Calculated properties

With vdW-DF, we obtain for orthorhombic YCrO₃ (uniaxial [100] strain of -0.8%) (remark: not the ground state; doubtful: the result may have an error that comes from the set-up or the analysis) an effective mass of electrons of 1.90 m_e.
With r²SCAN, we obtain for Ir₃Co₄Rh (#99) (1.5 GPa) an a-axis lattice constant of 2.707 Å, a cell parameter along the c axis of 13.73 Å, a mass density of 15.11 g/cm^3, a mean nearest-neighbour distance of 2.534 Å, a smallest first-neighbour distance of iridium of 2.589 Å and a longest Ir–X distance (X = first-shell neighbor) of 2.707 Å.
With r²SCAN, we obtain for Ga₄NAs₃ (#8) (shear strain of +2.25% between the [010] and [100] directions) a mean nearest-neighbour distance of 2.205 Å, a smallest first-neighbour distance of nitrogen of 1.969 Å and a longest N–X distance (X = first-shell neighbor) of 2.196 Å.
With r²SCAN, we obtain for Au₅Sn (#155) (shear strain of +4.5% between the [0001] and [11̄00] directions) an optical reflectance for 589 nm light of 72.40 %, an optical constant n at 589 nm of 1.704, an absorption index k at 589 nm of 4.169 and an absorption index k at 193 nm of 1.682.